Calculated properties

[GGA-PBEsol] tetragonal zircon BiVO4 (I41/amd), Cd substituting for Bi, 1 in 6: substitutional energy = 2.56 eV
[r²SCAN] Sr2InSbO6 (C2/m), P substituting for O (3-fold site), 1 in 18: substitutional energy = 6.61 eV
[LDA] tetragonal Al2 Ir2 Mn3 Ti1 (P4̄m2), W substitutional on Ti, on 1 of 4 sublattice sites (remark: doubtful: it includes the strain energy of another functional's geometry): substitutional energy = 1.28 eV
[GAM] Ni2GeO4 (Fd-3m), Sc substituting for Ni, 1 in 8 (remark: doubtful: it includes the strain energy of another functional's geometry): substitutional energy = -5.75 eV